Computed values

When Ti5Mo2 (I4/mmm) is calculated with DFT-HSE06, the density of states within about 0.2 eV of the Fermi energy is 1.007 states/eV per atom.
When TaPd2In (P4/mmm) (on the lattice of ZrPd2In) is calculated with DFT-HSE06, the density of states within about 0.2 eV of the Fermi energy is 0.378 states/eV per atom, the average electron speed at the Fermi level is 5.660 10⁵ m/s, the Hill shear modulus is 31.18 GPa, the modulus of elasticity (Hill average) is 85.24 GPa, the elastic constant C<sub>11</sub> is 151.0 GPa and the elastic constant C<sub>12</sub> is 112.2 GPa.
We ran r2SCAN+rVV10 on a sheet of NbMoS4 (+1% biaxial strain in its plane) and found that its density of states within about 0.2 eV of the Fermi energy is 0.419 states/eV per atom.
We ran DFT-PBEsol on Cd2YPt (Cmcm) and found that its density of states within about 0.2 eV of the Fermi energy is 0.438 states/eV per atom, its Hill shear modulus is 32.84 GPa, its modulus of elasticity (Hill average) is 88.43 GPa, its Voigt-Reuss-Hill Poisson ratio ν<sub>VRH</sub> is 0.346, its longitudinal sound velocity v<sub>l</sub> (polycrystalline) is 3.737 km s⁻¹ and its polycrystalline transverse sound velocity is 1.811 km s⁻¹.
When the Cr-Mo compound Cr<sub>4</sub>Mo<sub>3</sub> (C2/m) (at the lattice parameters of Ti<sub>4</sub>Mo<sub>3</sub>) is calculated with DFT-PBEsol, the density of states within about 0.2 eV of the Fermi energy is 0.912 states/eV per atom.
When TaC (F-43m) is calculated with DFT-HSE06, the density of states within about 0.2 eV of the Fermi energy is 0.261 states/eV per atom and the average electron speed at the Fermi level is 9.045 10⁵ m/s.
We ran DFT-PBEsol on TiMoCN (R3m) (at 6 GPa) and found that its density of states within about 0.2 eV of the Fermi energy is 0.378 states/eV per atom and its average electron speed at the Fermi level is 5.492 10⁵ m/s.
When the Hf-Co-Ni compound Hf<sub>2</sub>Co<sub>3</sub>Ni<sub>4</sub> (C2/m) (ε<sub>biax</sub> = -1.6% in the (010) plane) is calculated with DFT-r2SCAN, the density of states within about 0.2 eV of the Fermi energy is 0.706 states/eV per atom, the near-E<sub>F</sub> spin polarization is -31.88 %, the largest single-site spin moment (m<sub>max</sub>) is 1.556 Bohr magnetons, the strain energy is 6.953 meV per atom and the average in-plane normal stress (+ tensile, − compressive) is -5.463 GPa.
When the Co-Ga-Al compound Co<sub>5</sub>GaAl<sub>4</sub> (P4/mmm) is calculated with DFT-r2SCAN, the density of states within about 0.2 eV of the Fermi energy is 0.442 states/eV per atom, the Hill shear modulus is 129.8 GPa, the modulus of elasticity (Hill average) is 320.0 GPa, the elastic constant C<sub>11</sub> is 331.5 GPa, the elastic constant C<sub>12</sub> is 133.8 GPa and the elastic constant C<sub>13</sub> is 133.6 GPa.
We ran PBEsol+SOC on CaFe<sub>2</sub>Si<sub>2</sub> (calcium iron silicide) (I4/mmm) (uniaxially strained by -3% along [001], zero transverse strain) and found that its density of states within about 0.2 eV of the Fermi energy is 0.891 states/eV per atom, its largest single-site spin moment (m<sub>max</sub>) is 0.529 Bohr magnetons and its maximum absolute site-resolved orbital moment m<sub>orb</sub> is 0.015 Bohr magnetons.
We ran HISS+SOC on Ga4InAlCu2La2 (Pmm2, #25) and found that its density of states within about 0.2 eV of the Fermi energy is 0.217 states/eV per atom.
When W<sub>4</sub>GaGeC<sub>2</sub> (P-6m2) is calculated with TM, the density of states within about 0.2 eV of the Fermi energy is 0.470 states/eV per atom.
When BaNiS<sub>3</sub> (barium nickel sulfide) (P6<sub>3</sub>/mmc) is calculated with DFT-PBEsol, the density of states within about 0.2 eV of the Fermi energy is 0.334 states/eV per atom.
We ran DFT-r2SCAN on the Hf-Rh-Co-Al compound Hf<sub>3</sub>RhCo<sub>2</sub>Al<sub>3</sub> (P-62m) and found that its density of states within about 0.2 eV of the Fermi energy is 0.581 states/eV per atom, its Hill shear modulus is 59.25 GPa, its modulus of elasticity (Hill average) is 158.6 GPa, its elastic constant C<sub>11</sub> is 243.7 GPa, its elastic constant C<sub>12</sub> is 104.2 GPa and its elastic constant C<sub>13</sub> is 150.4 GPa.
We ran DFT-PBEsol on V6PtAl (Pm-3) and found that its density of states within about 0.2 eV of the Fermi energy is 1.381 states/eV per atom, its Hill shear modulus is 97.91 GPa, its modulus of elasticity (Hill average) is 254.1 GPa, its elastic constant C<sub>11</sub> is 370.5 GPa, its elastic constant C<sub>12</sub> is 128.4 GPa and its elastic constant C<sub>44</sub> is 84.94 GPa.
We ran DFT-PBEsol on MnCr<sub>2</sub>B<sub>4</sub> (manganese chromium boride) (Immm) and found that its density of states within about 0.2 eV of the Fermi energy is 0.642 states/eV per atom, its near-E<sub>F</sub> spin polarization is 1.13 % and its largest single-site spin moment (m<sub>max</sub>) is 1.305 Bohr magnetons.